Calculated properties

| formula | system | theory | remark | net growth per cycle (GPC) of Mo at 100 °C [atoms/nm²] |
|---|---|---|---|---|
| thermal atomic layer deposition of Mo on Mo(110) using Mo(CO)6, O2 and CH3OH, pulsed in that order | doses: 10 Pa for 2 s then 100 Pa for 10 s then 100 Pa for 10 s, with 5 s purges | a mean-field microkinetic model on r²SCAN+rVV10//rev-vdW-DF2 (worse than guessing on published processes) | this model missed its lab check; the model has no sink for the precursor's carbon, so any that stays limits growth; saturation is unsure, as dense layers rebuild the surface; self-limited growth, with solid MoO2 favoured | 2.6 |